PBEsol predicts that Nb2Mo3 (I4/mmm) has a DOS within ~0.2 eV of EF of 0.531 states/eV per atom.

r²SCAN+rVV10 predicts that a 2D sheet of ferrous chloride has a DOS within ~0.2 eV of EF of 0.711 states/eV per atom, a spin polarization near EF of -100 % and a largest local magnetic moment (spin contribution) of 3.567 Bohr magnetons.

PBEsol+D3(BJ) gives tetragonal CuZnO2 (P-4m2, #115) ((001) biaxial strain, ε = +3%) a DOS within ~0.2 eV of EF of 0.599 states/eV per atom.

PBE+SOC predicts that rhombohedral CuBi (R-3m, #166) (lattice parameters set to CuIn values) has a DOS within ~0.2 eV of EF of 0.318 states/eV per atom and a Fermi velocity averaged over the Fermi surface of 12.54 10⁵ m/s.

LAK gives hexagonal NbWS4 (P-6m2, #187) a DOS within ~0.2 eV of EF of 0.420 states/eV per atom.

LDA gives monoclinic PtPdNi2Ge4 (Pm, #6) a DOS within ~0.2 eV of EF of 0.283 states/eV per atom.

SCAN gives tetragonal ordered Zn0.5Cd0.5O (P4/mmm, #123) ((100) biaxial strain, ε = +2.4%) a DOS within ~0.2 eV of EF of 0.069 states/eV per atom, a strain energy per atom of 9.728 meV per atom and a mean biaxial stress (tension positive) of 5.711 GPa.

PBE predicts that orthorhombic TaWO4 (Cmmm, #65) (+2% equibiaxial strain in (001), other strain components zero) has a DOS within ~0.2 eV of EF of 0.455 states/eV per atom, a strain energy per atom of 17.90 meV per atom and a mean biaxial stress (tension positive) of 12.02 GPa.

PBEsol predicts that cubic AlCu (Pm-3m, #221) (initially CsCl-type) has a DOS within ~0.2 eV of EF of 0.322 states/eV per atom and a Fermi velocity averaged over the Fermi surface of 8.945 10⁵ m/s.

LAK predicts that tetragonal SrPd2AsSb (I4mm, #107) has a DOS within ~0.2 eV of EF of 0.373 states/eV per atom.

PBE gives rhombohedral Ta2Nb2WC5 (R-3m, #166) ((0001) biaxial strain, ε = +1%) (remark: doubtful: the k-mesh, or the interpolation on it, may be too coarse) a DOS within ~0.2 eV of EF of 0.374 states/eV per atom.

LDA gives Zr2InC MAX phase (P63/mmc, #194) a DOS within ~0.2 eV of EF of 0.290 states/eV per atom.